First-principles data

crystal  symmetry  system  expt.  method  remark  result
ramsdellite TiO2  Pnma, orthorhombic  -1.5% uniaxial strain along [010]  unstrained TiO2 (anatase, I41/amd): hole mass 0.8 m_e (298 K)  DFT-r2SCAN  -  hole mass (harmonic mean over directions) 1.952 m_e; energy relative to the unstrained cell 2.933 meV/atom; uniaxial stress, positive in tension -5.586 GPa
Cs2KHfOF5  I4mm, tetragonal  -  -  DFT-r2SCAN  doubtful: two programs disagree under PBEsol  hole mass (harmonic mean over directions) 3.505 m_e
Cs2InBiBr6  Fm-3m, cubic  +2% biaxial strain in the (001) plane, other dimensions held  -  DFT-PBEsol  -  hole mass (harmonic mean over directions) 0.064 m_e; energy relative to the unstrained cell 4.119 meV/atom; mean in-plane stress, positive in tension 0.820 GPa
CdI2-type HfSe2  -  -  -  r²SCAN+rVV10  -  hole mass (harmonic mean over directions) 0.323 m_e
orthorhombic tridymite (SiO2)  C222_1, orthorhombic  +3.6% shear strain between [001] and [100]  -  GLLB-SC  doubtful  hole mass (harmonic mean over directions) 2.788 m_e
Ba2SrCaSe3S  P1  -  -  DFT-r2SCAN  -  hole mass (harmonic mean over directions) 0.552 m_e; energy relative to the Pm order 2.462 meV/atom
ScAlBr6  Fm-3m, cubic  -  -  DFT (LDA)  doubtful  hole mass (harmonic mean over directions) 1.019 m_e
C14H6Br2O2  P-1, triclinic  at 6 GPa  -  rVV10  doubtful  hole mass (harmonic mean over directions) 3.528 m_e
BTe  Fmm2, orthorhombic  -  -  r²SCAN+rVV10  doubtful  hole mass (harmonic mean over directions) 0.278 m_e
C8H8OS2  P-1, triclinic  +0.5% biaxial strain in the (001) plane  -  r²SCAN+D3(BJ)-ATM  -  hole mass (harmonic mean over directions) 4.438 m_e; energy relative to the unstrained cell 0.008 meV/atom; mean in-plane stress, positive in tension 0.161 GPa
KMgBiI6  P312, trigonal  at 3 GPa  -  DFT-r2SCAN  doubtful  hole mass (harmonic mean over directions) 1.408 m_e
AlBN2  Pmm2, orthorhombic  -  -  r²SCAN+rVV10  -  hole mass (harmonic mean over directions) 1.653 m_e
Li2ZnSiSe2Te2  C2, monoclinic  -  -  rMGGAC  -  hole mass (harmonic mean over directions) 1.071 m_e
SnSb2O6  P-31m, trigonal  -  -  DFT-PBEsol  -  hole mass (harmonic mean over directions) 0.578 m_e; shear modulus (Hill average) 43.86 GPa; Young's modulus (Hill average) 115.2 GPa; elastic constant C11 229.3 GPa; elastic constant C12 117.8 GPa
GaO  Imm2  -  -  DFT-PBEsol  -  hole mass (harmonic mean over directions) 0.541 m_e; shear modulus (Hill average) 40.07 GPa; Young's modulus (Hill average) 100.6 GPa; Poisson's ratio (Hill average) 0.256; longitudinal speed of sound in a polycrystal 5.131 km/s
Ga3AlN3P  Pm, monoclinic  -  -  MGGAC  -  hole mass (harmonic mean over directions) 0.396 m_e
Ba2Ca2PBiS  I4mm, tetragonal  -  -  rSCAN  -  hole mass (harmonic mean over directions) 0.284 m_e
CO2  P4_2/mnm, tetragonal  at 8 GPa  -  rev-vdW-DF2  doubtful  hole mass (harmonic mean over directions) 1.852 m_e
C2H12Ga2N2  P2_1/c, monoclinic  +1.5% shear strain between [001] and [010]  -  r²SCAN+rVV10  doubtful  hole mass (harmonic mean over directions) 3.720 m_e
Ga2AlB2As5  Cm, monoclinic  -  -  DFT-PBEsol  doubtful: the gap is so narrow that the bands may be inverted  hole mass (harmonic mean over directions) 0.322 m_e
ordered Si0.125Ge0.875  P-4m2, tetragonal  at 6 GPa  -  DFT-PBEsol  doubtful: the gap is so narrow that the bands may be inverted  hole mass (harmonic mean over directions) 0.104 m_e
Ir2BiAsS2  P2_1, monoclinic  -  -  PBEsol+U  -  hole mass (harmonic mean over directions) 0.445 m_e
LiCdI3  C2/m  -  -  optB88-vdW  -  hole mass (harmonic mean over directions) 0.878 m_e
BaCu2O2  I4_1/amd, tetragonal  -1% uniaxial strain along [100]  -  DFT-PBEsol  -  hole mass (harmonic mean over directions) 0.852 m_e; energy relative to the unstrained cell 0.485 meV/atom; uniaxial stress, positive in tension -0.811 GPa
cubic CaSiO3 perovskite  -  at 3 GPa  -  DFT-PBEsol  -  hole mass (harmonic mean over directions) 0.852 m_e
Rb2I3BrF2  I4mm, tetragonal  -  -  DFT-PBEsol  -  hole mass (harmonic mean over directions) 1.159 m_e; elastic constant C11 16.92 GPa; elastic constant C12 11.95 GPa; elastic constant C13 6.09 GPa; elastic constant C33 64.94 GPa
CaNbVO6  Cm  -  -  WC  doubtful  hole mass (harmonic mean over directions) 3.850 m_e
MgAg2GeS4  I-42m, tetragonal  -  -  TASK  -  hole mass (harmonic mean over directions) 0.689 m_e
K3NaNb4O12  Im-3m, cubic  -  -  AK13  doubtful  hole mass (harmonic mean over directions) 1.799 m_e
Nb2Rh2InSb  I-42d, tetragonal  -  -  MS0  -  hole mass (harmonic mean over directions) 0.311 m_e
CsPo  Pbam, orthorhombic  -  -  TASK  -  hole mass (harmonic mean over directions) 0.752 m_e
Fr2PdF6  Fm-3m, cubic  -  -  SCAN+rVV10  -  hole mass (harmonic mean over directions) 2.832 m_e